Simulation summary

GW (G₀W₀@r²SCAN) run on GaIn2F5 (I4mm) finished: calculated smallest direct gap = 4.979 eV
PBEsol run on Li2SrSnTe3Se (Cm) finished: volume = 29.2 Å³ per atom
HISS run on Sn2SiS2Se4 (P3m1), at 3 GPa finished: calculated smallest direct gap = 1.708 eV
PET-MAD-S 1.6+D3(BJ) (machine-learned potential) run on Ga2In2STeSe2 (Pm) finished: shear modulus (Hill average) = 15.91 GPa, Young's modulus (Hill average) = 39.85 GPa, highest zone-centre vibration of the computed cell = 297.1 cm⁻¹, energy of mixing from In2Ga2SSe3 and In2Ga2STe3 in the Pm structure = 6.826 meV/atom, Poisson's ratio (Hill average) = 0.253
HSE06@PBE run on calcium difluoride (P42/mnm) finished: calculated smallest direct gap = 9.030 eV [measured: CaF2 (fluorite, Fm-3m): smallest direct gap 11.7 eV (single crystal, Γ15-Γ1 interband transition, above exciton peak, reflection spectra)]
LDA run on VMo2AlC2 (P63/mmc), on the lattice of TiMo2AlC2 finished: density of states within about 0.4 eV of the Fermi level = 0.664 states/eV per atom
PBEsol run on Co4La2B2SiGe (Amm2) finished: longitudinal speed of sound in a polycrystal = 5.553 km/s, transverse speed of sound in a polycrystal = 3.206 km/s, elastic Debye temperature = 433.9 K
r2SCAN run on Zn3Cd2S3Se2 (Imm2) finished: static permittivity = 9.3